DFT results

When orthorhombic Cu2S2Te2V (Cmm2) is calculated with PET-MAD-S 1.6 (machine-learned potential) (remark: doubtful: it includes the strain energy of another functional's geometry), the energy of mixing ΔE_mix (reference states: Cu2VS4 and Cu2VTe4, both in space group P-42m) is -32.61 meV atom⁻¹.